r2SCAN gives a regular O atom near the interface of amorphous HfO2 on amorphous In2O3 (2.6 Å into the amorphous In2O3 from interface 2, total charge +1, reaction: O-H → H on another O, sought towards the channel's middle) (remark: one path at one site in one model; the end differs between HSE06 and r2SCAN; not checked against measurements) an activation energy for the reverse reaction, Ea,r of 0.17 eV and an EFS − EIS of -0.06 eV.

RPBE//r2SCAN+rVV10 gives the reaction GaCl3(g) + H* → GaCl2* + HCl(g) (exchange with a surface group; the molecule's Cl atom bonds to the surface group's H atom, and the rest of the molecule stays on the surface) at a surface Al atom on H-covered AlN(0001) (H on three top atoms in four, 1.00 nm² cell) (remark: not checked against measurements; other bonds change too) a reverse barrier from the adsorbed products of 1.34 eV.

r2SCAN+rVV10 predicts that the etch step *HfF5 + HCl(g) → *HfF5-Cl + H (on 1 F) (HCl splitting its H-Cl bond) on fluorinated monoclinic HfO2(-111) surface at a F coverage of 18.3 nm⁻² (1.31 nm² supercell) (remark: not checked against measurements; other bonds change too; the product isn't quite the equation's; the surface is metastable, as it has a lower form) has a backward reaction barrier of 0.58 eV.

r2SCAN predicts that oxygen vacancy near the a-Al2O3/a-InGa3Zn2O8 interface (1.3 Å into the amorphous Al2O3 from interface 2, total charge +2, reaction: H in the O vacancy + H on a nearby anion → the vacancy + H2) (remark: one path at one site in one model; not checked against measurements) has an activation energy for the reverse reaction, Ea,r of 0.41 eV.

rev-vdW-DF2//r2SCAN+rVV10 predicts that the etch step (*Si)Si(OH)3 + H2O(g) → *SiH + Si(OH)4(g) (H2O breaking the last Si-Si back bond; once the site has reacted with 2 H2O) on Si(111) with a monolayer of H (one on each outermost Si atom) (cell area 1.15 nm²) (remark: r2SCAN+rVV10 missed its lab check on barriers; may include the relief of strain in an etched pit) has a reverse barrier from the adsorbed products of 2.52 eV.

HSE06 predicts that ordinary In–O bond in the vicinity of the interface of amorphous Al2O3 on amorphous InGaZnO4 (3.3 Å into the amorphous InGaZnO4 from interface 2, total charge 0, reaction: In-O + H2O → In-OH + H-O) (remark: one path at one site in one model; may include a change elsewhere in the stack; the products have a lower arrangement; not checked against measurements) has an activation energy for the reverse reaction, Ea,r of 0.05 eV and an EFS − EIS of 0.46 eV.

RPBE//r2SCAN+rVV10 predicts that the reaction HfCl3* → HfCl2* + Cl* (further dissociation; following HfCl4 → HfCl3* + Cl*; the grafted Hf is bonded to one N of the surface) on TiN(100) surface without adsorbates (1.16 nm² supercell) (remark: not checked against measurements; a lower path may exist) has a backward reaction barrier of 0.16 eV.

r2SCAN predicts that an N vacancy near the interface of Si3N4 on polar GaN surfaces (3.4 Å into the amorphous Si3N4 from interface 1, the Ga face, (0001), of GaN against Si3N4, total charge +2, reaction: H in the N vacancy → the vacancy + H on a nearby anion) (remark: one path at one site in one model; not checked against measurements) has an activation energy for the reverse reaction, Ea,r of 1.78 eV.

r2SCAN+rVV10 gives the etch step (*Ge)2(*GeH)SiF + HF(g) + H2O(g) → (*Ge)2SiF2 + *GeH2 + H2O(g) (HF breaking the Si-Ge dimer bond, with H2O as the proton's relay) on Si0.5Ge0.5(100)-(2×1) with one H per dimer atom (initial bond lengths at one Si site: Si–F 1.61 Å, Si–Ge 2.38, 2.39, 2.45 Å, cell area 1.22 nm²) (remark: this method missed its lab check on barriers; a higher saddle may lie on the way; a lower path may exist; one random arrangement of the alloy; the saddle covers only a later part of the step; the saddle covers only part of the step) a reverse barrier from the adsorbed products of 1.64 eV.

HISS gives near-interface O vacancy in GeO2/Ge(001) (0.6 Å into the amorphous GeO2 from interface 1, total charge +1, reaction: among the atoms of Ge-H-Ge, a step that breaks Ge-H and forms Ge-Ge and O-H) (remark: one path at one site in one model; a more direct path may be much lower; an end point may not be fully relaxed; may include a change elsewhere in the stack; more than one step, with one saddle converged; the path dips below its end; the products have a lower arrangement; not checked against measurements) an activation energy for the reverse reaction, Ea,r of 1.17 eV.

HISS predicts that near-interface V_O, amorphous HfO2 on 1L WSe2 (2.0 Å into the amorphous HfO2 from interface 1, total charge +2, reaction: H in the O vacancy + H on a nearby anion → the vacancy + H2) (remark: one path at one site in one model; an end point may not be fully relaxed; not checked against measurements) has an activation energy for the reverse reaction, Ea,r of 0.31 eV.

r2SCAN gives a Si dangling bond (backed by two Ge and one O) near the interface of HfO2/SiO2 on Si0.75Ge0.25(001) strained to Si (0.4 Å into the Si0.75Ge0.25 from interface 4, the lower (001) face of Si0.75Ge0.25 against SiO2, total charge 0, reaction: Si-H + H2O → Si-OH + H2) (remark: one path at one site in one model; the products have a lower arrangement; not checked against measurements) an activation energy for the reverse reaction, Ea,r of 1.44 eV and an EFS − EIS of 0.98 eV.